First-principles data

## Sr2MnSbO6 (space group I4/mmm)
r2SCAN meta-GGA results
net spin moment: 0.00 μB/atom

## K3CoAs2 (space group C2/m)
r2SCAN meta-GGA results
net spin moment: 0.00 μB/atom

## LiAlS2 (lithium aluminum sulfide) (space group Pna2_1, orthorhombic)
r2SCAN meta-GGA results
net spin moment: 0.00 μB/atom

## Sc3Bi intermetallic (space group P6_3/mmc, hexagonal)
r2SCAN meta-GGA results
net spin moment: 0.00 μB/atom

## Rb3Na2Y5O10 (rubidium sodium yttrium oxide) (space group C2/m, monoclinic)
r2SCAN meta-GGA results
net spin moment: 0.00 μB/atom

## TlHgF2 (thallium mercury fluoride) (space group P-1, triclinic)
r2SCAN+rVV10 results
net spin moment: 0.00 μB/atom

## NiMoCl6 (space group C2)
r2SCAN+U results
net spin moment: 0.00 μB/atom

## Tl2BaCl4 (thallium barium chloride) (space group I-42d, tetragonal)
r2SCAN+rVV10 results
net spin moment: 0.00 μB/atom

## tavorite LiCo(SO4)F
r2SCAN+U results
net spin moment: 0.00 μB/atom

## Li3CrF6 (space group P21/c)
r2SCAN+rVV10 results
remark: the magnetic order is undecided
net spin moment: 0.30 μB/atom

## FeAl3 intermetallic (space group P6_3/mmc, hexagonal)
r2SCAN meta-GGA results
net spin moment: 0.00 μB/atom

## FeHF3(HF2) (space group Cc, monoclinic)
r2SCAN+U results
net spin moment: 0.00 μB/atom